Calculated properties

formula; space group; system; method; work function [eV]
La2NiRh2; Cmce; (001) surface, ending in half a plane of La over 2 Rh; r²SCAN; 3.02
B₂C₅Pr₅ (101); P4/ncc; C termination above 2 Pr; r²SCAN; 2.31
CaPd₂SrZn (011); Imm2; Zn termination above Pd and Ca; r²SCAN; 3.59
AuSn (110); P2₁/m; AuSn termination above AuSn; r²SCAN; 4.37
Ag₃Sn (010); Imm2; AgSn termination above Ag; r²SCAN; 4.28
Dy3Cu4Sn4; Immm; (001) surface, ending in DySn2 over Dy; r²SCAN; 4.45
C₄₅H₂₇EuO₆ (001); P1; H termination above H, H (out of HC), C, C, half a plane of H, C (out of HC) and C; r2SCAN+rVV10; 4.28
CaGe₂Pt₂ (001); P4/nmm; Ca termination above Pt; r²SCAN; 2.24